| Compound | Space group | Case | Functional | Remark | Result |
|---|---|---|---|---|---|
| regular Si-Si bond near the interface of SiO2 on relaxed Si0.5Ge0.5(001) | - | 0.7 Å into the Si0.5Ge0.5 from interface 2, at a site bonded to 1 Ge + 1 O + 2 Si | TASK | one site in one model; shallow levels aren't counted | stable charge across the gap of Si0.5Ge0.5 0.00 e |
| reaction Ru(EtCp)2* → Ru(EtCp)* + (EtCp)* on Ru(10-15) precovered with 5.9 O per nm² | - | 1.69 nm² of surface per periodic cell | harmonic transition-state theory on r²SCAN+rVV10//rev-vdW-DF2 | the same calculation in rev-vdW-DF2 missed its lab check on clean surfaces' barriers; the layer rearranges into a higher form than its reference, and a lower one may exist; the search may have missed a lower arrangement of the layer; may be too fast, as any rise to the separated fragments isn't counted | log10 of the reaction probability per collision from the gas (300 °C, if the layer doesn't block it) 0.0 |
| sulfur-vacancy–nitrogen complex near the interface of amorphous-Al2O3-capped monolayer MoS2 | - | d = 1.5 Å from interface 1 into ML MoS2 | HISS | one site in one model; a broken-symmetry spin state; not checked against measurements | binding energy (positive if bound) relative to a free N atom (charge -1 before and after) 5.72 eV |
| Si | Fd-3m | Zr interstitial at the interstitial-type Frank partial dislocation, Burgers vector 1/3⟨111⟩, line along ⟨110⟩, fault plane (111), core structure: 5/7 ring, with every atom fourfold, one defect per 15.4 Å of line | DFT (r2SCAN) | not checked against measurements | transition level above the bulk valence band (+1/0, at the core) 0.25 eV; transition level above the bulk valence band (+1/0, in the bulk) 0.64 eV; transition level above the bulk valence band (0/-1, in the bulk) 0.70 eV |
| wurtzite GaN | P63mc | interstitial Mo, charge +3, spin 3/2, about Cs symmetry, nucleus: Ga with 4 N at 1.81 to 2.07 Å and 1 Mo at 2.44 Å, 2.44 Å from the atom with the most spin, mean of 2 alike | PBEsol on HSE06 geometries | - | quadrupole coupling eQVzz/h of ⁶⁹Ga -63.5 MHz; net spin on the atom (in its Voronoi cell) 0.036 electrons |
| A-type La2O3 | - | substitutional gallium impurity at the lanthanum site (Ga(La)) | hybrid DFT (HSE06) | - | highest stable charge 3 e; lowest stable charge -2 e |
| clean Re(0001) | - | ordered monolayer of the thiol C18H38S (R-SH → RS* + ½ H2, R = octadecyl) | optB88-vdW on rev-vdW-DF2 geometries | this kind of calculation missed its lab check | packing density with the lowest energy per molecule (out of 3.81, 4.36 and 5.08) 4.36 molecules/nm² |
| O3 on the GaAs(100) 2×2 reconstruction, As-dimer terminated, one H per dimer | - | molecular adsorption, coverage 0.78 nm⁻² | rev-vdW-DF2//r²SCAN+rVV10 | not checked against measurements; at best metastable, as a reacted form is lower in r2SCAN+rVV10; a bond of the surface opens | adsorption energy (negative if bound) -2.27 eV |